DFT results

r2SCAN meta-GGA run on As2 C1 N1 Zr4 (#164) finished: volume-normalised absorption cross-section of a small spherical particle in water over 400–700 nm = 15 μm²/μm³, volume-normalised absorption cross-section of a small spherical particle in water over 700–1350 nm = 5.9 μm²/μm³
r2SCAN meta-GGA run on Au1 Co1 Ge2 (#166) finished: volume-normalised absorption cross-section of a small spherical particle in water over 400–700 nm = 11 μm²/μm³, volume-normalised absorption cross-section of a small spherical particle in water over 700–1350 nm = 4.8 μm²/μm³
r2SCAN meta-GGA run on Hf1 S8 Sc6 (#225) finished: volume-normalised absorption cross-section of a small spherical particle in water over 400–700 nm = 36 μm²/μm³, volume-normalised absorption cross-section of a small spherical particle in water over 700–1350 nm = 11 μm²/μm³
r2SCAN meta-GGA run on Ni1 Pd1 Y2 (#26) finished: volume-normalised absorption cross-section of a small spherical particle in water over 400–700 nm = 19 μm²/μm³, volume-normalised absorption cross-section of a small spherical particle in water over 700–1350 nm = 5.8 μm²/μm³